Simulation summary

We ran r²SCAN on RhCo₂Zr₃ (P4/mmm, #123) and found that its net magnetic moment μ is 0.42 μB/atom.

We ran r2SCAN+U on CuMn2V3(PO4)6 (P1) and found that its electron effective mass m* is 35.00 m₀.